First-principles data

fcc Cu(322) slab with a clean, flat surface, (1×1) surface cell
functional: r²SCAN
remark: not checked against measurements
electron band-switching probability on reflection: 0.00

CaSi₂(101̄1)-Si (R3̄m), flat clean surface, slab cut with (Si) as the second layer, 1.02 Å beneath the top one, primitive surface mesh
functional: r²SCAN
remark: not checked against measurements
electron band-switching probability on reflection: 0.11

Al-terminated D023 Al3Zr(110) with a flat, clean surface, (1×1) surface cell
functional: r²SCAN
remark: not checked against measurements
electron band-switching probability on reflection: 0.19

fcc Al(111) with an ordered (1×1) O monolayer, (1×1) surface cell
functional: r²SCAN
remark: not checked against measurements; the layer's order was imposed; the layer has no moiré or disorder to scatter from
electron band-switching probability on reflection: 0.05

WSi₂(001)-Si (C11b), flat clean surface, slab cut with (Si) as the second layer, 1.32 Å beneath the top one, primitive surface mesh
functional: r²SCAN
remark: not checked against measurements
electron band-switching probability on reflection: 0.00

Al-terminated L10 TiAl(001) with a flat, clean surface, (1×1) surface cell
functional: r²SCAN
remark: not checked against measurements
electron band-switching probability on reflection: 0.01

clean Ru₂Al₃(110) surface (Os₂Al₃-type structure), (1×1) surface cell
functional: r²SCAN
remark: not checked against measurements
electron band-switching probability on reflection: 0.39

ideal flat Ir-terminated IrSi(101) surface in the MnP-type phase, free of adsorbates, slab cut with (Si) as the second layer, 0.21 Å beneath the top one, primitive surface mesh
functional: r²SCAN
remark: not checked against measurements
electron band-switching probability on reflection: 0.20

V-terminated C40 VSi2(10-10) with a flat, clean surface, cut with its top layer 0.64 Å above the next (Si) layer, primitive surface cell
functional: r²SCAN
remark: not checked against measurements
electron band-switching probability on reflection: 0.15

ideal flat Si-terminated RhSi(100) surface in the MnP-type phase, free of adsorbates, slab cut with (Rh) as the second layer, 1.01 Å beneath the top one, primitive surface mesh
functional: r²SCAN
remark: not checked against measurements
electron band-switching probability on reflection: 0.02

Ni-terminated fluorite NiSi2(100) with a flat, clean surface, (1×1) surface cell
functional: r²SCAN
remark: not checked against measurements
electron band-switching probability on reflection: 0.08

Si-terminated C40 NbSi2(10-11) with a flat, clean surface, cut with its top layer 0.67 Å above the next (Si) layer, primitive surface cell
functional: r²SCAN
remark: not checked against measurements
electron band-switching probability on reflection: 0.18